Simulation summary

| compound | symmetry | system | theory | remark | ΔE_F* (HSE06) [eV] |
|---|---|---|---|---|---|
| Th7Zr3O20 | P-1 | (001) surface | the study of adsorption in HSE06 (starting from r²SCAN's structures) | - | 1.57 |
| rhombohedral Ba2Be2HfO6(0001) surface | R-3m, #166 | - | the study of adsorption in HSE06 (starting from r²SCAN's structures) | - | 1.25 |
| monoclinic GaAlO3(100) surface | P21/m, #11 | slab: large | the study of adsorption in HSE06 (starting from r²SCAN's structures) | - | 2.92 |
| BaAl2HfO6 | P-1 | (001) surface, slab: large | the study of adsorption in HSE06 (starting from r²SCAN's structures) | - | 2.40 |
| rhombohedral CaCdHf2O6(0001) surface | R-3, #148 | - | the study of adsorption in HSE06 (starting from r²SCAN's structures) | - | 2.34 |
| orthorhombic Ba3Sr4O7(107) surface | Immm, #71 | - | the study of adsorption in HSE06 (starting from r²SCAN's structures) | - | 0.65 |
| monoclinic InAlO3(100) surface | C2/m, #12 | - | the study of adsorption in HSE06 (starting from r²SCAN's structures) | - | 2.59 |
| HfZr3O8 | P-42m | (111) surface | the study of adsorption in HSE06 (starting from r²SCAN's structures) | on one of two sides that nearly tie | 0.89 |
| GaAl5O9 | C2/m | (100) surface | the study of adsorption in HSE06 (starting from r²SCAN's structures) | - | 2.90 |